With HSE06 on r2SCAN geometries, we obtain for an In atom (neighbours O at 2.04, 2.08, 2.11, 2.14 and 2.19 Å; nearest metal Ga at 2.93 Å; 3.88 Å from the defect) at an O vacancy (charge +2; the missing O was bonded to 1 In and 2 Ga; nearest metals In at 2.1 Å, Ga at 2.6 Å, Ga at 2.7 Å, Ga at 2.8 Å and Zn at 3.0 Å) in am-InGaZnO4 (remark: such values missed their lab check, which had only other elements; a learned potential made the glass; includes a lasting rearrangement of the glass) a quadrupole coupling C_Q of ¹¹⁵In of 334 MHz and a field-gradient asymmetry η of 0.26.